With PBEsol, we obtain for trigonal ordered In$_{0.5}$Al$_{0.5}$Sb in P3m1, #156 a C33 of 90.89 GPa, a C44 of 21.61 GPa, a Poisson's ratio (Hill) of 0.282, a Vickers hardness H$_{V}$ from an empirical formula of 3.712 GPa, a longitudinal sound velocity v$_{l}$ (polycrystalline) of 4.016 km/s and a transverse wave speed c$_{T}$ in a polycrystalline solid of 2.214 km/s.